DFT results

## YScInN3 (C2/m), C2/m configuration, 71% heteroatomic pairs
LDA results
remark: doubtful: it includes the strain energy of another functional's geometry
energy of formation: -1.42 eV per atom

## MgMnOTe (Pm)
r²SCAN results
remark: doubtful: it includes the strain energy of another functional's geometry
energy of formation: -1.19 eV per atom

## ZnSiN2 (R3m)
PET-MAD-S 1.6 (machine-learned potential) results
energy of formation: -0.69 eV per atom

## La2TiRuO6 (P4/mmm)
r²SCAN+rVV10 results
remark: doubtful: it includes the strain energy of another functional's geometry
energy of formation: -3.02 eV per atom

## In2B2N3P (Pmm2)
LDA results
energy of formation: 0.42 eV per atom

## TiWS2Se2 (P3m1)
PBE+D3(BJ) results
energy of formation: -0.92 eV per atom

## Pd5NiSi3 (Amm2)
MACE-MPA-0 (machine-learned potential) results
energy of formation: -0.62 eV per atom

## InScBiI (P-6m2)
rev-vdW-DF2 results
energy of formation: -0.52 eV per atom